## BiIn$_2$Sb in P$\bar{4}$m2
SCAN+rVV10 results
energy of formation: -0.1 eV/atom